Computed values

compound & system & functional & remark & result \\
\hline
non-crystalline InGaZnO$_4$ & In atom (neighbours O at 2.03, 2.07, 2.09, 2.25 and 2.34 Å; nearest metal Ga at 3.22 Å; 5.47 Å from the defect) at an O vacancy holding one H (charge 0; as H on metal; the missing O was bonded to 1 Ga and 2 Zn; nearest metals Ga at 1.7 Å, Zn at 2.1 Å, In at 2.6 Å, Zn at 3.0 Å and Zn at 3.4 Å) & LAK on r²SCAN geometries & a learned potential made the glass; this form is never the stable one in HSE06 & N$_s$↑ − N$_s$↓ in the atom's PAW sphere 0.004 electrons; p component of the local spin magnetization in the PAW sphere 0.002 electrons; d spin density integrated over the atom's PAW sphere 0.000 electrons \\
amorphous SiO2 of ordinary density, built by bond switching & - & r²SCAN on r²SCAN+rVV10 cells & the glass is a bond-switching model & calculated E$_g$ (tail states included) 6.45 eV \\